Compound; Symmetry; Case; Theory; Remark; Mean electron effective mass [electron masses]
TlHgNO3Cl2; P63/mmc; -; r²SCAN; -; 1.21
BaTiPb2O6; F-43m; -; HSE06; -; 0.36
BeZn4S3Se2; R3m; -; HLE17; -; 0.23
CdSbS2Cl; C2/m; -; r2SCAN+D3(BJ)-ATM; -; 0.39
ordered In0.5Al0.5Sb; R3m; ε_biax = +2% in the (0001) plane, all other strains zero; PBEsol; doubtful: the gap is so narrow that the bands may be inverted; 0.02
C14H24Ge2; C2/m; -; rVV10; doubtful: two programs disagree under rVV10; 2.09
C3H2F6O4S2; P21; -; HSE06+D3; doubtful; 3.08
Zr3Pt4As4; I-42m; -; PBEsol; -; 0.13